At the GGA-PBE level, VMgO2 (R-3m) shows a maximum magnetic moment on an individual atom of 1.81 μ_B, a magnetisation μ_0M of 0.00 T and an energy of the lowest non-ferromagnetic order relative to the ferromagnetic state of -490 meV per magnetic atom.
According to r2SCAN+U+rVV10, Mn2Rb3Br7 (I4/mmm) has a calculated band gap of 3.9 eV.
According to r2SCAN+rVV10, niobium monoarsenide (P-6m2) has a formation energy of -0.8 eV/atom.
At the r²SCAN level, double perovskite OsCuSr2O6 shows a net magnetization of 0.1 Bohr magnetons per atom.